Calculated properties

OFR2 run on cubic Al₃IrTi in Pm3̄m finished: D(E) averaged from about 0.4 eV below to about 0.4 eV above EF = 0.684 states/eV per atom, spin polarisation of the electronic states near the Fermi level = 42.79 %, maximum site-projected spin moment = 0.798 Bohr magnetons
DFT-LDA run on MgV2O4 in P3m1, Ti substituting for V (site 6 of 6), 1 in 12 finished: D(E) averaged from about 0.4 eV below to about 0.4 eV above EF = 0.656 states/eV per atom, spin polarisation of the electronic states near the Fermi level = 55.86 %, total spin magnetic moment of the cell = 20.23 Bohr magnetons, maximum site-projected spin moment = 1.482 Bohr magnetons
HSE06 hybrid DFT run on oP10-FeB₄, Al-on-Fe substitution (Al_Fe), 1 of 8 replaced finished: D(E) averaged from about 0.4 eV below to about 0.4 eV above EF = 0.156 states/eV per atom
MS-PBEl run on FePd7 in Fm-3m finished: D(E) averaged from about 0.4 eV below to about 0.4 eV above EF = 1.611 states/eV per atom, maximum site-projected spin moment = 1.270 Bohr magnetons
GGA-PBEsol run on rhombohedral NbTiHf₃N₅ in R3m (remark: doubtful) finished: D(E) averaged from about 0.4 eV below to about 0.4 eV above EF = 0.367 states/eV per atom
HSE06 hybrid DFT run on tetragonal SnPtBaGe₂ in I4mm, neutral Ge-on-Pt antisite defect (Ge_Pt), 25 atoms per supercell finished: D(E) averaged from about 0.4 eV below to about 0.4 eV above EF = 0.283 states/eV per atom
r2SCAN meta-GGA run on monoclinic AlAg₂Pd₃ in C2/m, Tl-on-Al substitution (Tl_Al), 1 of 6 replaced finished: D(E) averaged from about 0.4 eV below to about 0.4 eV above EF = 0.255 states/eV per atom
TM run on tetragonal Al₃Fe₄Si in P4/mmm, In-on-Al substitution (In_Al) (14-fold site), 1 of 12 replaced finished: D(E) averaged from about 0.4 eV below to about 0.4 eV above EF = 0.911 states/eV per atom, spin polarisation of the electronic states near the Fermi level = -46.71 %, total spin magnetic moment of the cell = 6.692 Bohr magnetons, maximum site-projected spin moment = 0.853 Bohr magnetons
DFT-LDA run on delta-Ni₂Al₃ in P3̄m1 finished: D(E) averaged from about 0.4 eV below to about 0.4 eV above EF = 0.289 states/eV per atom
HSE12s run on Zr5S2 in P-1, neutral Zr-on-S antisite, 28-atom cell finished: D(E) averaged from about 0.4 eV below to about 0.4 eV above EF = 0.598 states/eV per atom
r2SCAN meta-GGA run on ZrTaC2 in R-3m, Ti substituting for Zr, 1 in 8 finished: D(E) averaged from about 0.4 eV below to about 0.4 eV above EF = 0.250 states/eV per atom
r2SCAN+rVV10 run on cubic Ni₄PtNb in F4̄3m finished: D(E) averaged from about 0.4 eV below to about 0.4 eV above EF = 0.834 states/eV per atom